Simulation summary

* hexagonal MgNY₂ (space group P6₃/mmc, hexagonal), Cd_{Mg} defect, 1 of 8 replaced: r2SCAN meta-GGA density of states within about 0.4 eV of the Fermi energy 0.814 states/eV per atom
* tetragonal Cu₂Si₂Zr(100) slab (space group I4/mmm, tetragonal), film thickness 9.3 Å: HSE06 hybrid DFT (remark: doubtful: it includes the strain energy of another functional's geometry) specific surface energy 1.9 J/m2